Calculated properties

In$_3$GaAl$_4$Sb$_8$ in No. 6, neutral point defect $\mathrm{V_{In}}$ (site 3 of 3), 32-atom cell by r2SCAN+D4 → calculated maximum gap around the Fermi energy 0.490 eV, calculated E$_{LUMO}$ − E$_{HOMO}$ 0.000 eV